Within DFT-PBE, Ti2PtPdSi2 in Pmn21, #31 (under uniaxial strain of +2.4% in the [001] direction) is found to have a volume of 15.1 Å³ per atom.